Computed values

We ran ωB97M-V//ωB97X-D3(BJ) on the gas-phase dissociative ionization e⁻ + PO2H → PO2 + H⁺ + 2 e⁻ (remark: not checked against measurements) and found that its thermochemical threshold Eth(0 K) is 16.87 eV.